Calculated properties

| Compound | Symmetry | System | Functional | Remark | Result |
|---|---|---|---|---|---|
| Au-In-Pd compound AuInPd2 | P4/mmm | - | vdW-DF2 | - | volume 19 Å^3/atom |
| Ba-Sr-Bi compound BaSrBi10 | C2/m | +6.75% shear strain between [010] and [100] | PET-OMat-S (machine-learned potential) | doubtful: it relaxed to a cell whose proportions differ from the given one's by over 8% | lowest q = 0 optical phonon frequency ν_opt (minus sign if imaginary) 17.06 1/cm |
| SrCu2SiS3Se | P1 | +1.6% biaxial strain in the (001) plane | r²SCAN | - | volume 22 Å^3/atom |
| YAlSbAsO8 | I-4m2 | on the lattice of YScSbAsO8 | HSE06 | - | computed lowest direct bandgap 3.163 eV |